DFT results

## AlN₂Sc (P4/mmm), neutral scandium-on-aluminum antisite, 32-atom host supercell, chemical potentials taken from the elemental phases
MACE-MPA-0 (machine-learned potential) results
energy of formation: -2.27 eV

## alpha-B (R-3m), neutral Li interstitial, 48-atom cell, from the pure elements
DFT-PBE results
remark: doubtful: it includes the strain energy of another functional's geometry
energy of formation: 0.79 eV

## AgCu₃O₂ (R3̄m), neutral interstitial hydrogen atom, 24-atom host supercell, chemical potentials taken from the elemental phases
DFT-r2SCAN results
energy of formation: 0.90 eV

## MoS₂Se₂Ta (P6̄m2), neutral vacancy on the molybdenum sublattice, 24-atom host supercell, chemical potentials taken from the elemental phases
rev-vdW-DF2 results
energy of formation: 5.00 eV